When bismoclite (BiOCl) (ion: Cl, by: vacancy, directions: 1) is calculated with a search for hops corrected in HSE06 (with a learned potential, which alone relaxed some or all structures), the migration barrier for Cl by vacancies along the easiest path, by HSE06 is 0.614 eV.
When Cs$_2$NaTbCl$_6$ in Fm-3m is calculated with a search for hops corrected in HSE06 (with a learned potential, which alone relaxed some or all structures), the migration barrier for Cl by vacancies along the easiest path, by HSE06 is 0.707 eV.